DFT results

Formula  Symmetry  System  Method  Result
cubic Mn$_3$Co$_4$Ga intermetallic  Im$\bar{3}$m  -  r²SCAN  highest magnetic moment on any atom 3.01 Bohr magnetons; μ_0M_s 1.54 T; abs(P(E$_F$)) 70 %; energy of the lowest non-ferromagnetic order relative to the ferromagnetic state 46 meV per magnetic atom
AgAu5Al  P4/mmm  (112) surface  RPBE  RPBE E$_{ad}$(CO) -0.25 eV
TaPd5  C2/m  -  r²SCAN  D$_{calc}$ 13.05 g/cm^3; decomposition energy (negative if stable) -8 meV atom⁻¹; E$_{coh}$ 5.14 eV atom⁻¹; electronic DOS g(E$_F$) 0.40 per eV per atom
rhombohedral Ta$_6$W intermetallic  R$\bar{3}$  (21$\bar{3}$1) facet  GGA-PBEsol  surface energy 2.72 J/m²
trigonal mercury manganese bromide (Hg$_2$MnBr$_6$)  P$\bar{3}$1m  -  r2SCAN+rVV10  D$_{calc}$ 6.06 g/cm^3; decomposition energy (negative if stable) 19 meV atom⁻¹; E$_{coh}$ 2.29 eV atom⁻¹
Ba7Zn8W(CO3)8F16  P1  -  r²SCAN  enthalpy of formation -2.40 eV atom⁻¹
PdAl15W8O48  C2  -  HSE  D$_{calc}$ 6.79 g/cm^3; decomposition energy (negative if stable) 86 meV atom⁻¹
rhombohedral ZnSn(BO$_3$)$_2$  R$\bar{3}$  (0001) facet  r²SCAN  r2SCAN E$_{ads}$(H$_2$, molecular) -0.18 eV